{"formula": "SrLaTi2O6", "sg": "Pc", "xc": "r²SCAN+U", "magnitude of e²qQ/h at the La site [MHz]": 45.9, "highest La NQR frequency [MHz]": 9.52}
{"formula": "RbLiCuF6", "sg": "Imma", "xc": "r2SCAN meta-GGA", "magnitude of e²qQ/h at the Li site [MHz]": 0.256, "highest Li NQR frequency [MHz]": 0.128, "principal EFG component Vzz at the Cu site [×10²¹ V/m²]": -3.37, "EFG asymmetry parameter η at the Cu site": 0.18, "magnitude of e²qQ/h at the Cu site [MHz]": 17.9, "highest Cu NQR frequency [MHz]": 9.02}
{"formula": "Pb4ZrSb3O13", "sg": "R3m", "xc": "r2SCAN meta-GGA", "magnitude of e²qQ/h at the Sb site [MHz]": 100, "highest Sb NQR frequency [MHz]": 29.8}
{"formula": "BaMg5Zn2", "sg": "Immm", "xc": "r2SCAN meta-GGA", "magnitude of e²qQ/h at the Zn site [MHz]": 2.94, "highest Zn NQR frequency [MHz]": 0.878}
{"formula": "CuHg2AlSe4", "sg": "I-4", "xc": "r²SCAN+rVV10", "magnitude of e²qQ/h at the Al site [MHz]": 0.918, "highest Al NQR frequency [MHz]": 0.275, "principal EFG component Vzz at the Se site [×10²¹ V/m²]": -8.25, "EFG asymmetry parameter η at the Se site": 0.18}
{"formula": "LaTaRu2", "sg": "P4/mmm", "xc": "r2SCAN meta-GGA", "magnitude of e²qQ/h at the Ta site [MHz]": 232, "highest Ta NQR frequency [MHz]": 49.7, "principal EFG component Vzz at the Ru site [×10²¹ V/m²]": 3.64, "EFG asymmetry parameter η at the Ru site": 0.00, "magnitude of e²qQ/h at the Ru site [MHz]": 40.5, "highest Ru NQR frequency [MHz]": 12.2}
{"formula": "NiCu2Sn4", "sg": "C2/m", "xc": "r2SCAN meta-GGA", "magnitude of e²qQ/h at the Cu site [MHz]": 6.09, "highest Cu NQR frequency [MHz]": 3.07}
{"formula": "SrMgAl", "sg": "C2/m", "xc": "r2SCAN meta-GGA", "magnitude of e²qQ/h at the Mg site [MHz]": 1.87, "highest Mg NQR frequency [MHz]": 0.541, "principal EFG component Vzz at the Al site [×10²¹ V/m²]": 0.95, "EFG asymmetry parameter η at the Al site": 0.39, "magnitude of e²qQ/h at the Al site [MHz]": 3.37, "highest Al NQR frequency [MHz]": 0.983}
{"formula": "Ba5Ga2Sb", "sg": "I4/mcm", "xc": "r2SCAN meta-GGA", "magnitude of e²qQ/h at the Sb site [MHz]": 73.6, "highest Sb NQR frequency [MHz]": 22.1}
{"formula": "Mg3NiRh2Zn3", "sg": "P-62m", "xc": "r2SCAN meta-GGA", "magnitude of e²qQ/h at the Zn site [MHz]": 13.0, "highest Zn NQR frequency [MHz]": 3.68}
{"formula": "Rb2CrTiS4", "sg": "Fddd", "xc": "r²SCAN+rVV10", "magnitude of e²qQ/h at the Cr site [MHz]": 13.2, "highest Cr NQR frequency [MHz]": 7.36, "principal EFG component Vzz at the Ti site [×10²¹ V/m²]": 3.91, "EFG asymmetry parameter η at the Ti site": 0.74, "magnitude of e²qQ/h at the Ti site [MHz]": 23.3, "highest Ti NQR frequency [MHz]": 4.71}
{"formula": "Hf2V3Pt", "sg": "R-3m", "xc": "r2SCAN meta-GGA", "magnitude of e²qQ/h at the V site [MHz]": 2.51, "highest V NQR frequency [MHz]": 0.528}